Simulation summary

| Compound | Symmetry | System | Functional | Remark | Result |
|---|---|---|---|---|---|
| tetragonal W4Fe | I4/m, no. 87 | - | r²SCAN+rVV10 | - | DOS within ~0.2 eV of E_F 0.536 states/eV per atom; spin polarisation near the Fermi level 25.31 %; maximum local spin moment 2.539 Bohr magnetons |
| tetragonal Pd7PbP2 | I4/mmm, no. 139 | +2.4% biaxial (001) strain at constant perpendicular cell length | r2SCAN | doubtful | DOS within ~0.2 eV of E_F 0.469 states/eV per atom |